Compound; Space group; System; Theory; Remark; Result
isolated neutral He–Tl atom pair; -; lowest-energy electronic solution found, head-on encounter, energy as ECM; scalar-relativistic PBE0; not checked against measurements; "distance of closest approach at 300 eV 0.4907 Å; distance of closest approach at 1000 eV 0.3107 Å; distance of closest approach at 3000 eV 0.1884 Å"
argutite (GeO₂); -; nitrogen dopant on an oxygen site, net charge -1 per defect, number density 1 x 10^20/cm^3, scattering by free charge carriers excluded; HSE06 (partly with r2SCAN force constants) + T-matrix and Boltzmann transport; "the same calculation in r2SCAN missed its lab check on dopants that give free carriers; the defect's scattering is probably a little low"; "average phonon-defect scattering rate at 1.5 THz due to force-constant changes only 0.029 ns⁻¹; average phonon-defect scattering rate at 2 THz due to force-constant changes only 0.096 ns⁻¹; average phonon-defect scattering rate at 3 THz due to force-constant changes only 0.73 ns⁻¹; average phonon-defect scattering rate at 4 THz due to force-constant changes only 4.4 ns⁻¹; average phonon-defect scattering rate at 6 THz due to force-constant changes only 27 ns⁻¹; average phonon-defect scattering rate at 8 THz due to force-constant changes only 25 ns⁻¹"
alpha-quartz SiO2; P3221; Mg on Si's site next to Sn on Si's site, net spin 0 μB at charge 0 and 1 μB at charge -1; DD-r2SCAN; "it has rearranged away from the named sites; a lower electronic state was found; such values missed their lab check"; "structural relaxation energy of the q = 0 state from the atomic positions of the q = -1 state 4.84 eV; structural relaxation energy of the q = -1 state from the atomic positions of the q = 0 state 4.51 eV"
gas-phase dissociation SiF2(OSiMe3) → SiF2 + OSiMe3; -; -; PBE0-D3(BJ)//ωB97X-D3(BJ); not checked against measurements; 0 K bond dissociation energy 3.73 eV
aqueous cleavage of the Si-N bond of Si(OH)3-N(SiH3)2 (a cluster model of silicon nitride) by NH2OH (by its O); -; 3 added explicit waters, c(etchant) = 1 mol/L, along the associative path; ωB97M-V/C-PCM//B3LYP-D4; "this method missed its lab check; ωB97M-V's Si-N barriers are far below those from measured etch rates"; "Gibbs free energy barrier at 25 °C (largest rise from the reactants or any preceding minimum) 85.3 kJ mol⁻¹; log10(k_Eyring/s⁻¹) per bond at 25 °C with 1 mol/L etchant -2.2"
hexagonal LaPtIn; #189; r²SCAN geometry; PBEsol + Boltzmann transport with a constant mean free path; the same calculation in r2SCAN missed its lab check; "weak-field ordinary Hall coefficient at 295 K with the magnetic field along the a axis 0.510 ×10⁻¹⁰ m³/C; low-field ordinary RH (295 K, H ∥ c) 5.83 ×10⁻¹⁰ m³/C; orientation-averaged normal Hall coefficient at 295 K (low field, negative for n-type conduction) 2.28 ×10⁻¹⁰ m³/C"
amorphous Ga2O3; -; "Ga atom (neighbours O at 1.87, 1.90, 1.99 and 2.01 Å; nearest metal Ga at 2.75 Å; 2.1 Å from the defect) with the most spin in its sphere at interstitial H (charge 0; as a hydroxyl; nearest metals Ga at 2.1 Å, Ga at 2.5 Å, Ga at 2.6 Å, Ga at 3.0 Å and Ga at 3.0 Å)"; r²SCAN; "not checked against measurements; a learned potential made the glass; it may ionize in a larger cell; this method's Ga and In couplings were 30 to 70% too small in two measured radicals; the isotropic part lacks core polarization; this form is never the stable one in HSE06"; "⁶⁹Ga isotropic hyperfine coupling constant 2474 MHz; smallest-magnitude principal component of the ⁶⁹Ga HFC tensor 2410 MHz; gallium-69 principal hyperfine parameter A of intermediate magnitude 2412 MHz; ⁶⁹Ga hyperfine coupling Azz (largest-magnitude principal value) 2600 MHz"
h-BN-like Al₀.₆₇Sc₀.₃₃N with 16.7% La substitution on the cation sublattice, layers constrained to be planar; -; Al₂₄Sc₁₆La₈N₄₈ SQS supercell, one configuration, coherent with wurtzite (0001) at +3% biaxial strain; r²SCAN; not checked against measurements; relative energy with respect to the wurtzite film 149.3 meV per formula unit
Al/Ni-terminated Cmmm Ni5Al3(001) with a flat, clean surface; -; cut with its top layer 1.86 Å above the next (Al/Ni) layer, termination variant 1, primitive surface cell, with the a axis shorter than b; PBEsol + Boltzmann transport; the same calculation in r2SCAN missed its lab check on pure metals; "diffuse scattering fraction 1 - p (0 for specular scattering) 0.293; current-direction-averaged slope of film resistivity versus inverse thickness per surface, thick-film limit 8.39 μΩ cm nm; surface-scattering contribution to the resistivity–thickness product per surface, thick-film limit, current along [100] 7.15 μΩ cm nm; surface-scattering contribution to the resistivity–thickness product per surface, thick-film limit, current along [010] 9.63 μΩ cm nm; complement of the specularity parameter, 1 - p, before structural relaxation (0 for specular scattering) 0.248; dρ/d(1/t) per surface in the thick-film limit for specularity parameter p = 0 28.64 μΩ cm nm"
Σ7 (41-50)[0001] symmetric tilt grain boundary in hcp Ru; -; -; RPBE; not checked against measurements; work of separation (W_sep) 4.05 J/m^2
zinc-blende Si₀.₅Ge₀.₅; -; interstitial zinc, atomically ordered alloy, global-minimum geometry for each charge state q; DD-r2SCAN; not checked against measurements; "(2+/+) thermodynamic transition level above the valence band edge 0.06 eV; shift per unit pressure of the (+2/+1) defect level measured from the valence band edge, ET − EV -1 meV/GPa; pressure coefficient of EC − ε(+2/+1) -16 meV/GPa"
Cl penetration TS at RuAl(100) (Al-terminated); -; Cl areal density 1.4 nm⁻², path endpoints: lowest-energy subsurface sites ≤ 2.15 Å and 2.15–4.3 Å deep; rev-vdW-DF2; the saddle leads to a state with a displaced host atom; "height of the chlorine atom over the uppermost atoms of the pristine surface -2.80 Å; shortest Cl–Ru distance 2.20 Å; shortest Cl–Al distance 2.20 Å; net charge on chlorine (Bader partitioning) -0.83 e"
gaseous toluene; -; C atom (bonded to 3 H and C), single molecule in vacuum; r2SCAN on r2SCAN+rVV10 geometries; -; "atoms-in-molecules (AIM) charge on C in the ground state 0.05 e; q_Bader(C) with the core hole (hole charge included) -1.12 e"
an extra Cu atom in amorphous Y2Si2O7; -; Fermi level at mid-gap; DD-PBE0 on r2SCAN geometries; "not checked against measurements; a learned potential made the glass"; ground-state charge state 1 e
step AlH(CH₃)₂Cl* + Cu* → AlH(CH₃)Cl* + Cu(CH₃)* on the Al-terminated (001) facet of the θ phase of CuAl₂; -; -; rev-vdW-DF2; further bonds break past the saddle; "length of the breaking Al-C bond in the transition state 2.51 Å; d(C–Cu) at the transition state for the incipient bond 2.57 Å; imaginary frequency of the transition state (magnitude, rigid slab) 175 cm-1; net Bader charge on the adsorbate in the activated complex -2.01 e; ZPE correction to Ea,fwd -0.02 eV"
gaseous CoH(CO); -; name: carbonylhydridocobalt; r2SCAN-D4//ωB97X-D3(BJ); "not checked against measurements; a ground state's spin is unsure"; IE_ad 8.70 eV